Simulation summary

single Mg atom on suspended graphene with a one-ring pore (six C atoms removed) and N substituted at its 6 rim sites was studied in rev-vdW-DF2 on r2SCAN+rVV10 geometries (remark: the same calculation in r2SCAN+rVV10 missed its lab check), where its binding energy (at its deepest site, against the free atom, positive if bound) equals 4.00 eV and its energy relative to an adatom on the pristine sheet (at its deepest site) equals -3.84 eV.
Within RPBE on rescaled r2SCAN geometries, the In_Ag–Pt_Ag defect pair in cubic Ag in No. 225 (108-atom host supercell) (remark: the same calculation in r2SCAN missed its lab check on indium's pairs in Cu and Ag) is found to have a binding energy (of the most stable configuration found, positive if they attract) of 0.106 eV.
single Na atom on freestanding pristine monolayer GaSe was studied in HSE06+rVV10 on r2SCAN+rVV10 geometries (remark: the same calculation in r2SCAN+rVV10 missed its lab check; may not be converged), where its binding energy (at its deepest site, against the free atom, positive if bound) equals 0.61 eV and its energy relative to the free atom (at the transition state for passing through) equals 0.90 eV.
Y single atom + V_Se(top) + V_Se(bottom), same column, in free-standing 1H-MoSe2 monolayer was studied in RPBE on r2SCAN+rVV10 geometries (remark: the same calculation in r2SCAN+rVV10 missed its lab check), where its binding energy (at its deepest site, against the free atom, positive if bound) equals 4.06 eV, its energy relative to the free atom (at the transition state for passing through) equals -1.10 eV, its energy relative to an adatom on the pristine sheet (at its deepest site) equals -2.66 eV and its energy relative to an adatom on the pristine sheet (at the transition state for passing through) equals 0.30 eV.
Within HSE06+rVV10 on r2SCAN+rVV10 geometries, lone Li atom on substrate-free pristine single-layer graphene (remark: the same calculation in r2SCAN+rVV10 missed its lab check) is found to have a binding energy (at its deepest site, against the free atom, positive if bound) of 1.32 eV and an energy relative to the free atom (at the transition state for passing through) of 6.22 eV.
one Mo adatom on free-standing monolayer 1H-MoS2 with a 21.8° pentagon-heptagon tilt boundary containing S-S bonds was studied in HSE06+rVV10 on r2SCAN+rVV10 geometries (remark: the same calculation in r2SCAN+rVV10 missed its lab check), where its binding energy (at its deepest site, against the free atom, positive if bound) equals 7.77 eV and its energy relative to an adatom on the pristine sheet (at its deepest site) equals -6.56 eV.
one Cd atom on free-standing pristine monolayer 1T-SnS2 was studied in RPBE on r2SCAN+rVV10 geometries (remark: the same calculation in r2SCAN+rVV10 missed its lab check), where its binding energy (at its deepest site, against the free atom, positive if bound) equals 0.36 eV and its energy relative to the free atom (at the transition state for passing through) equals 2.46 eV.
Within rev-vdW-DF2 on r2SCAN+rVV10 geometries, Li/h-BN free-standing monolayer with a pentagon-heptagon grain boundary, tilt angle 21.8°, homoelemental B-B bonds (one Li atom) (remark: the same calculation in r2SCAN+rVV10 missed its lab check) is found to have a binding energy (at its deepest site, against the free atom, positive if bound) of 0.83 eV, an energy relative to the free atom (at the transition state for passing through) of 1.78 eV, an energy relative to an adatom on the pristine sheet (at its deepest site) of -0.66 eV and an energy relative to an adatom on the pristine sheet (at the transition state for passing through) of 1.96 eV.
Within RPBE on r2SCAN+rVV10 geometries, single Cr atom on Se-deficient freestanding monolayer InSe, one Se atom removed from the top surface (remark: the same calculation in r2SCAN+rVV10 missed its lab check) is found to have a binding energy (at its deepest site, against the free atom, positive if bound) of 2.31 eV, an energy relative to the free atom (at the transition state for passing through) of -0.74 eV, an energy relative to an adatom on the pristine sheet (at its deepest site) of -1.21 eV and an energy relative to an adatom on the pristine sheet (at the transition state for passing through) of 0.35 eV.
single Al atom on S-deficient freestanding monolayer 1H-NbS2, one S atom removed from the top surface was studied in r2SCAN+rVV10 on rev-vdW-DF2 geometries (remark: this method missed its lab check; noisy, as this method makes the sheet falsely magnetic), where its binding energy (at its deepest site, against the free atom, positive if bound) equals 3.88 eV, its energy relative to the free atom (at the transition state for passing through) equals -1.51 eV, its energy relative to an adatom on the pristine sheet (at its deepest site) equals -0.12 eV and its energy relative to an adatom on the pristine sheet (at the transition state for passing through) equals 2.25 eV.
Within rev-vdW-DF2 on r2SCAN+rVV10 geometries, an isolated sulfur atom on freestanding graphene with a one-ring, six-atom nanopore whose 6 rim carbons are replaced by nitrogen (remark: barely checked against measurements) is found to have a binding energy (at its deepest site, against the free atom, positive if bound) of 2.03 eV.
one Na atom on free-standing pristine monolayer 1T-PtSe2 was studied in r2SCAN+rVV10 (remark: this method missed its lab check), where its binding energy (at its deepest site, against the free atom, positive if bound) equals 1.71 eV, its energy relative to the free atom (at the transition state for passing through) equals 2.43 eV, its energy relative to bulk Na (at its deepest site) equals -0.58 eV and its energy relative to bulk Na (at the transition state for passing through) equals 3.56 eV.
one Bi atom on free-standing monolayer 1H-TaS2 with O in place of one S of the upper face was studied in rev-vdW-DF2 (remark: the same calculation in r2SCAN+rVV10 missed its lab check; a site away from the opening is lower), where its binding energy (at its deepest site, against the free atom, positive if bound) equals 2.34 eV, its energy relative to bulk Bi (at its deepest site) equals 0.45 eV and its energy relative to an adatom on the pristine sheet (at its deepest site) equals 0.03 eV.
one Pt atom on free-standing graphene with a divacancy rebuilt as three pentagons and three heptagons was studied in RPBE on r2SCAN+rVV10 geometries (remark: the same calculation in r2SCAN+rVV10 missed its lab check), where its binding energy (at its deepest site, against the free atom, positive if bound) equals 1.95 eV, its energy relative to the free atom (at the transition state for passing through) equals 1.35 eV, its energy relative to an adatom on the pristine sheet (at its deepest site) equals -0.86 eV and its energy relative to an adatom on the pristine sheet (at the transition state for passing through) equals 2.44 eV.
Within DFT-r2SCAN, the Rh_Cu + O_i defect complex in cubic Cu in No. 225 (supercell of 108 sites, pair distance 2.06 Å, 4 shared host neighbours, O with 5 neighbouring Cu) (remark: not checked against measurements) is found to have a binding energy (positive if they attract) of -0.257 eV.
Within HSE06+rVV10 on r2SCAN+rVV10 geometries, Ca single atom + V_Se(top) + V_Se(bottom), same column, in free-standing 1H-WSe2 monolayer (remark: the same calculation in r2SCAN+rVV10 missed its lab check) is found to have a binding energy (at its deepest site, against the free atom, positive if bound) of 3.05 eV, an energy relative to the free atom (at the transition state for passing through) of 1.02 eV, an energy relative to an adatom on the pristine sheet (at its deepest site) of -2.30 eV and an energy relative to an adatom on the pristine sheet (at the transition state for passing through) of 1.77 eV.
Within PBEsol on rescaled r2SCAN geometries, the Si_Al + H_i defect complex in cubic Al in No. 225 (supercell of 108 sites, pair distance 3.29 Å, 3 shared host neighbours, H with 6 neighbouring Al) (remark: not checked against measurements; takes r2SCAN's k-mesh correction, which is too large for this functional) is found to have a binding energy (positive if they attract) of -0.074 eV.
one Pt atom on defect-free freestanding single-layer 1H-MoS2 was studied in RPBE on r2SCAN+rVV10 geometries (remark: the same calculation in r2SCAN+rVV10 missed its lab check), where its binding energy (at its deepest site, against the free atom, positive if bound) equals 2.14 eV and its energy relative to the free atom (at the transition state for passing through) equals 2.96 eV.
Within r2SCAN+rVV10, one Li atom on free-standing monolayer 1H-WSe2 with two neighbouring empty Se columns (remark: this method missed its lab check) is found to have a binding energy (at its deepest site, against the free atom, positive if bound) of 2.62 eV, an energy relative to the free atom (at the transition state for passing through) of -1.35 eV, an energy relative to bulk Li (at its deepest site) of -1.00 eV, an energy relative to bulk Li (at the transition state for passing through) of 0.27 eV, an energy relative to an adatom on the pristine sheet (at its deepest site) of -1.42 eV and an energy relative to an adatom on the pristine sheet (at the transition state for passing through) of -0.15 eV.
lone Rh adatom on a suspended h-BN sheet, one layer thick, with a tetravacancy of one N and its three neighbours, its 6 edge atoms each saturated with one H was studied in HSE06+rVV10 on r2SCAN+rVV10 geometries (remark: the same calculation in r2SCAN+rVV10 missed its lab check), where its binding energy (at its deepest site, against the free atom, positive if bound) equals 1.15 eV, its energy relative to the free atom (at the transition state for passing through) equals -0.56 eV, its energy relative to an adatom on the pristine sheet (at its deepest site) equals -0.19 eV and its energy relative to an adatom on the pristine sheet (at the transition state for passing through) equals 0.40 eV.
Within rev-vdW-DF2 on r2SCAN+rVV10 geometries, Hf single atom + V_S(top) + V_S(bottom), same column, in free-standing 1H-MoS2 monolayer (remark: the same calculation in r2SCAN+rVV10 missed its lab check) is found to have a binding energy (at its deepest site, against the free atom, positive if bound) of 6.17 eV, an energy relative to the free atom (at the transition state for passing through) of -2.24 eV, an energy relative to an adatom on the pristine sheet (at its deepest site) of -3.56 eV and an energy relative to an adatom on the pristine sheet (at the transition state for passing through) of 0.38 eV.
Within RPBE on r2SCAN+rVV10 geometries, one Y atom on free-standing graphene with a trivacancy (remark: the same calculation in r2SCAN+rVV10 missed its lab check) is found to have a binding energy (at its deepest site, against the free atom, positive if bound) of 5.84 eV, an energy relative to the free atom (at the transition state for passing through) of -5.10 eV, an energy relative to an adatom on the pristine sheet (at its deepest site) of -4.89 eV and an energy relative to an adatom on the pristine sheet (at the transition state for passing through) of -4.15 eV.
one Co atom on free-standing graphene with a four-atom hole (one C and its three neighbours) was studied in r2SCAN+rVV10 (remark: this method missed its lab check), where its binding energy (at its deepest site, against the free atom, positive if bound) equals 3.94 eV, its energy relative to bulk Co (at its deepest site) equals 0.95 eV and its energy relative to an adatom on the pristine sheet (at its deepest site) equals -3.12 eV.
single Cr atom on free-standing graphene with a six-atom vacancy (one ring removed) whose 6 edge atoms are each terminated by one F was studied in rev-vdW-DF2 on r2SCAN+rVV10 geometries (remark: the same calculation in r2SCAN+rVV10 missed its lab check; a lower state that displaces an atom of the sheet isn't counted), where its binding energy (at its deepest site, against the free atom, positive if bound) equals 0.62 eV and its energy relative to an adatom on the pristine sheet (at its deepest site) equals -0.21 eV.
a lone Nb adatom on suspended monolayer graphene with a Stone-Wales defect was studied in RPBE on r2SCAN+rVV10 geometries (remark: the same calculation in r2SCAN+rVV10 missed its lab check), where its binding energy (at its deepest site, against the free atom, positive if bound) equals 2.80 eV, its energy relative to the free atom (at the transition state for passing through) equals 0.72 eV, its energy relative to an adatom on the pristine sheet (at its deepest site) equals -2.07 eV and its energy relative to an adatom on the pristine sheet (at the transition state for passing through) equals 1.45 eV.
Within HSE06+rVV10 on r2SCAN+rVV10 geometries, one Rh atom on substrate-free monolayer 1H-MoSe2 with a Mo-centred vacancy including three of its first-shell Se atoms (cut from the top face) (remark: the same calculation in r2SCAN+rVV10 missed its lab check) is found to have a binding energy (at its deepest site, against the free atom, positive if bound) of 5.99 eV, an energy relative to the free atom (at the transition state for passing through) of -5.40 eV, an energy relative to an adatom on the pristine sheet (at its deepest site) of -3.57 eV and an energy relative to an adatom on the pristine sheet (at the transition state for passing through) of -2.98 eV.
one Pd atom on free-standing monolayer 1T-PtSe2 with two Se vacancies, one in each face and as close as they can be was studied in HSE06+rVV10 on r2SCAN+rVV10 geometries (remark: the same calculation in r2SCAN+rVV10 missed its lab check), where its binding energy (at its deepest site, against the free atom, positive if bound) equals 4.28 eV, its energy relative to the free atom (at the transition state for passing through) equals -2.29 eV, its energy relative to an adatom on the pristine sheet (at its deepest site) equals -2.08 eV and its energy relative to an adatom on the pristine sheet (at the transition state for passing through) equals -0.08 eV.
Pt single atom + V_Se(top) + V_Se(bottom), same column, in free-standing 1H-MoSe2 monolayer was studied in rev-vdW-DF2 on r2SCAN+rVV10 geometries (remark: the same calculation in r2SCAN+rVV10 missed its lab check), where its binding energy (at its deepest site, against the free atom, positive if bound) equals 5.43 eV and its energy relative to an adatom on the pristine sheet (at its deepest site) equals -2.48 eV.
a single Ti atom on freestanding graphene containing a 21.8° tilt grain boundary composed of 5-7 rings was studied in r2SCAN+rVV10 (remark: this method missed its lab check), where its binding energy (at its deepest site, against the free atom, positive if bound) equals 2.50 eV, its energy relative to the free atom (at the transition state for passing through) equals 2.11 eV, its energy relative to bulk Ti (at its deepest site) equals 2.38 eV, its energy relative to bulk Ti (at the transition state for passing through) equals 6.99 eV, its energy relative to an adatom on the pristine sheet (at its deepest site) equals -1.00 eV and its energy relative to an adatom on the pristine sheet (at the transition state for passing through) equals 3.61 eV.
Au adatom on free-standing h-BN monolayer containing a four-atom nanopore (one N and its three nearest neighbours) with O in place of its 6 rim atoms was studied in rev-vdW-DF2 on r2SCAN+rVV10 geometries (remark: the same calculation in r2SCAN+rVV10 missed its lab check; a site away from the opening is lower), where its binding energy (at its deepest site, against the free atom, positive if bound) equals 0.26 eV and its energy relative to an adatom on the pristine sheet (at its deepest site) equals 0.11 eV.
an individual C atom on a suspended single-layer h-BN membrane with an isolated boron monovacancy was studied in HSE06-D3(BJ) on r2SCAN+rVV10 geometries (remark: barely checked against measurements), where its binding energy (at its deepest site, against the free atom, positive if bound) equals 13.79 eV.
The N_i–N_i defect pair in cubic Ir in No. 225 (supercell: 108 sites, separation: 2.21 Å, shared host neighbors: 2, Ir neighbors of each N: 4) was studied in PBEsol on rescaled r2SCAN geometries (remark: not checked against measurements; the interaction reaches far, so further shells and periodic images may matter), where its binding energy (positive if they attract) equals -0.444 eV.